Calculated properties

crystal & system & theory & max. PKA displacement (E_PKA = 11.9 eV) [Å] & max. PKA displacement (E_PKA = 17.2 eV) [Å] & max. PKA displacement (E_PKA = 20.6 eV) [Å] & max. PKA displacement (E_PKA = 24.8 eV) [Å] & max. PKA displacement (E_PKA = 27.1 eV) [Å] \\
\hline
InGaZnO4 & O primary knock-on atom (PKA), layered, Ga/Zn-ordered structure, axes b < a < c, bonded to 1 Ga and 3 In, 182-atom cell at 0 K, kicked along [-1 0.76 0.51], 20° from pointing at a bonded neighbour, on a line that passes 0.8 Å from the In atom 2.1 Å ahead & r²SCAN molecular dynamics & 0.99 & 2.00 & 2.64 & 3.49 & 3.65 \\